Simulation summary

Ta(OMe)5 adsorbed on hydroxylated α-Al2O3(0001), with 15.3 bridging OH per nm², intact molecule, surface coverage 0.73 nm^-2 by r²SCAN+rVV10 → net Bader charge on the adsorbate -0.05 e, vacuum level shift on adsorption -0.04 eV
SF₄ adsorbed on the hydrogen-terminated Si₀.₅Ge₀.₅(100) surface with a (2×1) dimer reconstruction and a single H on each dimer atom, intact molecule, surface coverage 0.82 nm^-2 by r²SCAN+rVV10 (remark: one random arrangement of the alloy; at best metastable, as a reacted form is lower in r2SCAN+rVV10) → net Bader charge on the adsorbate -0.07 e, vacuum level shift on adsorption 0.16 eV
Ru(CH2CHCHCH2)(PhEt) adsorbed on Ru(0001) precovered with 3.8 NH per nm², 1.59 nm² cell, PhEt: ethylbenzene by rev-vdW-DF2 → net Bader charge on the adsorbate -0.45 e, work function change on adsorption -0.59 eV, highest harmonic wavenumber of the adsorbate 3090 cm-1
IrH(CO)₃* on Ir(111) by rev-vdW-DF2 → net Bader charge on the adsorbate -0.04 e, work function change on adsorption (one adsorbate per 1.03 nm²) 0.00 eV, highest harmonic wavenumber of the adsorbate 2053 cm-1
CCOH* on Cu(111) by rev-vdW-DF2 → net Bader charge on the adsorbate -0.44 e, work function change on adsorption (one adsorbate per 0.9 nm²) -0.34 eV, highest harmonic wavenumber of the adsorbate 3554 cm-1
(3-aminopropyl)triethoxysilane adsorbed on Si(100)-(2×1), with one OH and one H on each dimer, and every OH on the same side of the row, intact molecule, surface coverage 0.42 nm^-2 by r²SCAN+rVV10 → net Bader charge on the adsorbate 0.11 e, vacuum level shift on adsorption -0.48 eV
MoCl₄ on C₂H₅-precovered Mo(110) (3.6 C₂H₅/nm²), surface cell area 1.12 nm² by rev-vdW-DF2 (remark: it may split as it lands) → net Bader charge on the adsorbate -1.57 e, work function change on adsorption 1.07 eV, highest harmonic wavenumber of the adsorbate 306 cm-1
atomic chlorine adsorbate on unpassivated InAs(110), areal density of adsorbates: 0.64 nm⁻² by r²SCAN+rVV10 (remark: a self-trapped state could be lower; the gap nearly closes, so it's sensitive to the cell and method) → net Bader charge on the adsorbate -0.65 e, vacuum level shift on adsorption 0.49 eV, magnitude of the adsorbate's Hirshfeld spin moment 0.02 μB
EtCp adsorbed on Ni(111) by rev-vdW-DF2 → net Bader charge on the adsorbate -0.29 e, work function change on adsorption (one adsorbate per 0.85 nm²) -1.18 eV, highest harmonic wavenumber of the adsorbate 3085 cm-1
CH₂C(CH₂)NH₂ adsorbate on the aluminum-terminated (001) face of θ-CuAl₂ by rev-vdW-DF2 → net Bader charge on the adsorbate -0.77 e, work function change on adsorption (one adsorbate per 1.46 nm²) -0.50 eV, highest harmonic wavenumber of the adsorbate 3557 cm-1
Ru(EtCp)2 adsorbed on Co(0001), with a full layer of H in fcc hollows, intact molecule, surface coverage 1.19 nm^-2 by r²SCAN+rVV10 (remark: a dense layer's value rather than a lone molecule's) → net Bader charge on the adsorbate 0.03 e, work function change on adsorption -0.43 eV, magnitude of the adsorbate's Hirshfeld spin moment 0.01 μB
C(CHC)CCCHCH ring adsorbed on Rh(211) by rev-vdW-DF2 → net Bader charge on the adsorbate -0.85 e, work function change on adsorption (one adsorbate per 1.07 nm²) -0.55 eV, highest harmonic wavenumber of the adsorbate 3100 cm-1
adsorbed SiBr₃ on Si-terminated C54-TiSi₂(111) by rev-vdW-DF2 → net Bader charge on the adsorbate -0.54 e, work function change on adsorption (one adsorbate per 1.36 nm²) 0.61 eV, highest harmonic wavenumber of the adsorbate 359 cm-1
atomic C adsorbate on the TaSi₂(101̄2) surface with Si termination by rev-vdW-DF2 (remark: the surface itself rearranges) → net Bader charge on the adsorbate -1.65 e, work function change on adsorption (one adsorbate per 1.53 nm²) 0.00 eV, highest harmonic wavenumber of the adsorbate 752 cm-1
Al(NMe2)3 adsorbed on amorphous SiO2 with 4.1 OH per nm², intact molecule, surface coverage 0.69 nm^-2 by r²SCAN+rVV10 (remark: one small patch, and a learned potential made the glass; the surface is metastable, as it has a lower form; at best metastable, as a reacted form is lower in r2SCAN+rVV10) → net Bader charge on the adsorbate 0.20 e, vacuum level shift on adsorption -0.70 eV
NH adsorbed on the (110) facet of Al₃Ta with Al as the terminating layer by rev-vdW-DF2 → net Bader charge on the adsorbate -1.52 e, work function change on adsorption (one adsorbate per 1.4 nm²) -0.14 eV, highest harmonic wavenumber of the adsorbate 3443 cm-1